Calculated properties

Crystal  Space group  Functional  Bulk elastic modulus [GPa]
Mg2MnTa2O8  C2/c, #15  r²SCAN+U  146
Zr3TaS8  R-3m, #166  r²SCAN+rVV10  40
La2CoZnBi  P4/mmm, #123  r²SCAN+rVV10  66
Ba3Sr3Ca8  C2/m, #12  r2SCAN  13
Ba2SnTe3  C2/c, #15  r²SCAN+rVV10  32
RhIr4Al5  P4/mmm  r2SCAN  245
Ta3Mn8In  P3m1  r2SCAN  104
Dy4Te3S4  C2/m, #12  r²SCAN+rVV10  59
Mn3Ru  Cmcm, #63  r2SCAN  126
Mg2AuIn  P4/mmm, #123  r2SCAN  60
Gd3CI3  P2_1/m, #11  r²SCAN+rVV10  36
BiTiS2  R-3m, #166  r2SCAN  73
Ba2Ni4Ga3Sn  P-4m2  r2SCAN  60
Ca15NiIr4O24  P2, #3  r²SCAN+U  121
Na3MnCr3S8  R-3m, #166  r2SCAN  56
YTi2Si2  I4/mmm  r2SCAN  112
Ru2IrGa3  P4/mmm, #123  r2SCAN  235
La2CoZnSb  P4/mmm, #123  r²SCAN+rVV10  69
HgGeTe  P3m1  r²SCAN+rVV10  24
ZrGaAl6  Cmmm  r2SCAN  92
Sr3Ca4Sn4  Immm  r2SCAN  32
ScNbO4  Pnc2  r2SCAN  168
Ti3IrS6  R-3, #148  r2SCAN  96
CrRh4Ir  Cmmm, #65  r2SCAN  262